hexagonal B2Ta, dilute Ag dopant by r2SCAN => solution energy of Ag 2.60 eV, heat of solution of silver at its solubility limit 2.60 eV, change in crystal volume on incorporating a single silver impurity 3.3 Å3